DFT (PBEsol) predicts that KGaF3 (No. 2) has a formation energy of -2.58 eV/atom. rev-vdW-DF2 predicts that InAlPSb (Pm) has a formation energy of -0.20 eV/atom.